DFT results

We ran transition-state theory on RPBE with rev-vdW-DF2's prefactor on a single Y atom adsorbed on the bare Ta-terminated θ-TaN(0001) surface (remark: the same calculation in r2SCAN+rVV10 missed its lab check on barriers) and found that its rate per path of hopping in the easiest direction (25 °C) is 2.8e+10 s⁻¹ and its rate per path of hopping in the easiest direction (100 °C) is 6.4e+10 s⁻¹.

We ran DFT (r2SCAN) on the Σ5 (310)[001] symmetric tilt coincidence-site-lattice boundary in CsCl-type RhAl with Ni occupying the Rh site (Rh-site substitution at the loosest site, GB area per solute 0.84 nm²) (remark: not checked against measurements) and found that its segregation energy from a substitutional site in bulk RhAl (negative if bound) is 0.07 eV.

When Ga on Ge's site next to Sb on Ge's site in diamond-cubic Ge (Fd-3m) (at the measured lattice, charge 0, atom: Sb with 1 Ga at 2.61 Å and 3 Ge at 2.61 Å, part of the defect) is calculated with DFT (r2SCAN), the Bader charge of Sb (ground state) is -0.08 e.

We ran r²SCAN on HSE06 geometries on the sodium–vacancy complex (NaMg–VMg) in magnesium oxide MgO (+1 charge state, total spin 2, close to C2v) and found that its net spin on all the Mg atoms is -0.07 electrons, its net spin on all the Na atoms is 0.00 electrons and its net spin on all the O atoms is 4.08 electrons.

When Si on Hf's site next to a vacancy of O in HfSiO4 (I41/amd) (charge -1, spin 1/2, about C1 symmetry, nucleus: O with 1 Si at 1.60 Å and 1 Hf at 2.06 Å, 2.42 Å from the atom with the most spin) is calculated with PBEsol on HSE06 geometries, the isotropic ¹⁷O hyperfine coupling a is -29.0 MHz, the axial ¹⁷O hyperfine coupling b (A∥ = a + 2b) is -4.53 MHz, the quadrupole coupling eQVzz/h of ¹⁷O is -3.00 MHz and the net spin on the atom (in its Voronoi cell) is 0.039 electrons.

We ran PBEsol on rescaled r²SCAN geometries on the Al_Mo–S_Mo defect pair in Mo (No. 229) (supercell of 108 sites, pair distance 4.62 Å, ideal sites 4.46 Å apart, 2 shared host neighbours) (remark: the same calculation in r2SCAN missed its lab check on indium's pairs in Cu and Ag; may not be converged with the k-mesh) and found that its binding energy (positive if they attract) is -0.001 eV.

We ran PBEsol on HSE06 geometries on the nitrogen–zirconium complex (NO–ZrLa) in hexagonal La$_2$O$_3$ (charge +3, spin 1/2, on the O site with 4 La at a mean 2.39 Å, about C1 symmetry, nucleus: La with 7 O at 2.32 to 2.75 Å and 1 N at 3.26 Å, 3.26 Å from the atom with the most spin) and found that its net spin on the atom (in its Voronoi cell) is 0.009 electrons.

We ran ωB97M-V/C-PCM//B3LYP-D4 on acetic-acid cleavage of the Si–N bond in SiF$_3$–N(SiH$_3$)$_2$ (Si3N4 cluster model) in aqueous solution (3 added explicit waters, c(etchant) = 1 mol/L, along the associative path) (remark: this method missed its lab check; no saddle was found, so a constrained structure stands in for it) and found that its Gibbs energy of the first transition state relative to the separated reactants (Si-O forms, 25 °C) is 40.1 kJ/mol.

When a T-phase (P4mm) PbZr$_{0.5}$Ti$_{0.5}$O$_3$ (001) layer between two grounded Au (001) contacts (17 cation planes thick, ending in (Zr,Ti)O2, ordered alloy, fcc Au strained to fit the film, abrupt single-domain model, at the interface that the polarization points away from) is calculated with r²SCAN+rVV10 (remark: not checked against measurements), the areal density of contacts from the film's Ti to the electrode's Au is 12.6 per nm², the shortest length of contacts from the film's Ti to the electrode's Au is 3.28 Å and the mean length of contacts from the film's Ti to the electrode's Au is 3.28 Å.

We ran DFT (r2SCAN) on O$_2$Si (No. 136) (rutile phase) and found that its Bader charge of O (on the site beside 3 Si) is -1.64 e and its Bader charge of Si (on the site beside 6 O) is 3.27 e.

We ran harmonic transition-state theory on r²SCAN+rVV10//rev-vdW-DF2 on the formation of Mo(NH)(PF$_3$)$_2$* and PF$_3$* from Mo(NH)(PF$_3$)$_3$* on the Mo/N-terminated (001) facet of β-phase Mo$_2$N (remark: the same calculation in rev-vdW-DF2 missed its lab check on barriers; only an estimate, as no saddle converged) and found that its log10 of the forward rate constant in s⁻¹ (200 °C) is 13.0, its log10 of the forward rate constant in s⁻¹ (300 °C) is 13.1, its log10 of the forward rate constant in s⁻¹ (400 °C) is 13.1 and its log10 of the backward rate constant in s⁻¹ (300 °C, per site at unit coverages) is 12.3.

We ran RPBE//rev-vdW-DF2 on the surface reaction Al(C$_2$H$_5$)$_3$Br* → Al(C$_2$H$_5$)$_3$* + Br* on aluminum-terminated D023-ZrAl$_3$(110) and found that its activation barrier from the adsorbed reactant is 0.40 eV.

We ran PBEsol on r²SCAN+rVV10 geometries on rutile TiO2 with 1 Er for Ti and 1 interstitial H in 16 formula units (lowest arrangement found, stress-free, space group P1, the ideal rutile cell's axes a ≤ b) (remark: this method missed its lab check; the rutile cell can't hold a distortion that may lower it) and found that its optical permittivity along a is 6.85, its optical permittivity along b is 6.88 and its optical permittivity along c is 8.08.

When Al on Ti's site next to interstitial H in anatase TiO2 (I41/amd) (charge +1, spin 1/2, about Cs symmetry, nucleus: O with 1 Al at 1.92 Å and 2 Ti at 2.08 to 2.35 Å, with the most spin) is calculated with hybrid DFT (HSE06) (remark: a lower, rearranged state exists), the isotropic ¹⁷O hyperfine coupling a is -52.2 MHz, the axial ¹⁷O hyperfine coupling b (A∥ = a + 2b) is -130 MHz, the quadrupole coupling eQVzz/h of ¹⁷O is -14.2 MHz, the field-gradient asymmetry η is 0.25, the net spin on the atom (in its Voronoi cell) is 0.882 electrons and the net s spin on the atom (in its PAW sphere) is 0.013 electrons.

When the reaction Al(N(CH3)2)2(acac)* → Al(N(CH3)2)2* + acac* on Al/Cu-terminated η2-CuAl(001) (axes b < c < a) (acac: acetylacetonate) is calculated with RPBE//rev-vdW-DF2 (remark: no saddle, and the path may rise further), the energy of the proposed path's top above the adsorbed reactant is 1.08 eV and the energy of the proposed path's top relative to the gas-phase reactant is 0.36 eV.

We ran ωB97M-V//r²SCAN+rVV10 on the ligand transfer F* + Si(CH3)3(NMe2) → NMe2* + SiF(CH3)3, which hands NMe2 to a top Al atom (originally bonded to 4 F and 2 O) on amorphous-phase AlOF (1.39 nm² surface cell) (remark: r2SCAN+rVV10 missed its lab check on barriers; a lower path may exist; one site of one small amorphous model; the starting site has a lower form) and found that its activation barrier (from the adsorbed state) is 1.62 eV, its transition-state energy (relative to the separated reactants) is 0.87 eV, its reverse barrier (from the adsorbed products) is 2.45 eV and its overall barrier (largest rise from any state to a later one, desorption included) is 1.62 eV.